Calculated properties

With DFT (PBE), we obtain for a sheet of Mo2SeS3 (-1.2% uniaxial strain along a shortest lattice vector) a calculated band gap of 1.64 eV. With PBE+D3(BJ), we obtain for SnGeSiN₄ (Pm) (remark: doubtful) a hole effective mass (harmonic mean over directions) of 3.283 mₑ. With PBE+D3, we obtain for Zn₃CdSe₄ (Pmm2) ((100)-plane biaxial strain: +3.6%) an effective mass of electrons of 0.06 mₑ. Calculations on a sheet of TiMoS2Se2 with r2SCAN meta-GGA yield a density of states within about 0.2 eV of the Fermi energy of 0.547 states/eV per atom. Calculations on CdHgSSe (Pmm2) with DFT (PBEsol) yield a heat of formation of -0.40 eV/atom. Calculations on a sheet of YI3 with HSE06 hybrid DFT yield a calculated band gap of 4.17 eV. Calculations on InGa3Al2Sb6 (Cm) with PET-MAD-S 1.6 (machine-learned potential) yield a volume of 30.1 Å³/atom. With DFT (PBEsol), we obtain for a sheet of MnBiSbTe4 an E_vac − E_VBM of 4.46 eV.